Computed values

According to HISS + transition-state theory with r2SCAN prefactors, interstitial H in amorphous In-Ga-Sn oxide (In:Ga:Sn = 1:1:1) (mean over sites) (remark: a learned potential made the glass; not checked against measurements; in r2SCAN it would probably ionise first at some sites) has a log10 k<sub>hop</sub>(100 °C) in s⁻¹, minimum-E<sub>a</sub> H migration between metal cations, defect charge -1 of 2.9, a log10 k<sub>hop</sub>(250 °C) in s⁻¹, minimum-E<sub>a</sub> H migration between metal cations, defect charge -1 of 5.9 and a log10 k<sub>hop</sub>(400 °C) in s⁻¹, minimum-E<sub>a</sub> H migration between metal cations, defect charge -1 of 7.6. At the HSE06 + transition-state theory with r2SCAN prefactors level, interstitial H in non-crystalline In-Mg oxide of metal ratio In:Mg = 5:1 (averaged over sites) (remark: a learned potential made the glass; not checked against measurements; in r2SCAN it would probably ionise first at some sites; leaves out hops that are too fast for the theory, which lowers the mean) shows a log10 k<sub>hop</sub>(100 °C) in s⁻¹, minimum-E<sub>a</sub> H migration between metal cations, defect charge -1 of 3.0, a log10 k<sub>hop</sub>(250 °C) in s⁻¹, minimum-E<sub>a</sub> H migration between metal cations, defect charge -1 of 5.7 and a log10 k<sub>hop</sub>(400 °C) in s⁻¹, minimum-E<sub>a</sub> H migration between metal cations, defect charge -1 of 7.3. According to HISS + transition-state theory with r2SCAN prefactors, an O vacancy holding two H in amorphous In-Ga-Zn oxide (In:Ga:Zn = 1:1:2) (averaged over sites) (remark: a learned potential made the glass; not checked against measurements; in r2SCAN it would probably ionise first at some sites) has a log10 of the lowest-barrier hop rate per second, two H on metals → H<sub>2</sub>, charge 0, 100 °C of -5.1 and a log10 of the lowest-barrier hop rate per second, two H on metals → H<sub>2</sub>, charge 0, 250 °C of 0.2. At the r2SCAN + transition-state theory level, an O vacancy holding one H in amorphous In-La oxide (In:La = 5:1) (mean over sites) (remark: a learned potential made the glass; not checked against measurements; in r2SCAN it would probably ionise first at some sites) shows a log10 k<sub>hop</sub>(100 °C) in s⁻¹, minimum-E<sub>a</sub> H migration between metal cations, defect charge +1 of -16.3, a log10 k<sub>hop</sub>(250 °C) in s⁻¹, minimum-E<sub>a</sub> H migration between metal cations, defect charge +1 of -7.8 and a log10 k<sub>hop</sub>(400 °C) in s⁻¹, minimum-E<sub>a</sub> H migration between metal cations, defect charge +1 of -3.1. At the HSE06 (relaxed in HSE06) + transition-state theory with r2SCAN prefactors level, interstitial H in amorphous In-Ga-Zn oxide (In:Ga:Zn = 1:2:1) (mean over sites) (remark: a learned potential made the glass; not checked against measurements; leaves out hops that are too fast for the theory, which lowers the mean) shows a log10 of the intersite proton jump rate in Hz at 400 °C, lowest-barrier hop between O sites, charge state +1 of 7.5. At the r2SCAN + transition-state theory level, an O vacancy holding one H in amorphous In-Al oxide (In:Al = 2:1) (mean over sites) (remark: a learned potential made the glass; not checked against measurements; in r2SCAN it would probably ionise first at some sites) shows a log10 k<sub>hop</sub>(100 °C) in s⁻¹, minimum-E<sub>a</sub> H migration between metal cations, defect charge +1 of -3.4, a log10 k<sub>hop</sub>(250 °C) in s⁻¹, minimum-E<sub>a</sub> H migration between metal cations, defect charge +1 of 1.3 and a log10 k<sub>hop</sub>(400 °C) in s⁻¹, minimum-E<sub>a</sub> H migration between metal cations, defect charge +1 of 4.0. At the HSE06 + transition-state theory with r2SCAN prefactors level, interstitial Cl in non-crystalline In-Zn oxide of metal ratio In:Zn = 5:1 (averaged over sites) (remark: a learned potential made the glass; not checked against measurements; a lower hop is often missed; one hop doesn't show how mobile it is) shows a log10 k<sub>hop</sub> for Cl relocating by its lowest-barrier hop, k in s⁻¹, q = -1, 100 °C of -4.5, a log10 k<sub>hop</sub> for Cl relocating by its lowest-barrier hop, k in s⁻¹, q = -1, 250 °C of 0.5 and a log10 k<sub>hop</sub> for Cl relocating by its lowest-barrier hop, k in s⁻¹, q = -1, 400 °C of 3.2. At the DD-PBE0 + transition-state theory with r2SCAN prefactors level, Cl on O's site in amorphous In-Ga-Zn oxide (In:Ga:Zn = 2:2:1) (mean over sites) (remark: a learned potential made the glass; not checked against measurements; a lower hop is often missed; one hop doesn't show how mobile it is) shows a log10 k<sub>hop</sub> for Cl relocating by its lowest-barrier hop, k in s⁻¹, q = +1, 100 °C of -2.7, a log10 k<sub>hop</sub> for Cl relocating by its lowest-barrier hop, k in s⁻¹, q = +1, 250 °C of 2.0 and a log10 k<sub>hop</sub> for Cl relocating by its lowest-barrier hop, k in s⁻¹, q = +1, 400 °C of 4.5.